DFT results

formula	space group	method	remark	relative energy vs. the Pmmm polymorph [meV per atom]
CsPbI2Br perovskite	P4/mmm	PBEsol+D3(BJ)	doubtful: it includes the strain energy of another functional's geometry	12.89
TlPbI2Br	P21/m	AM05	doubtful: it includes the strain energy of another functional's geometry	-42.85
Cu3Al	P63/mmc	WC	doubtful: it includes the strain energy of another functional's geometry	-50.54
Mg3ZnO4	Cmmm	DFT (PBE)	-	-0.09
Pb2SSe	P4/mmm	PET-OMat-S (machine-learned potential)	-	5.95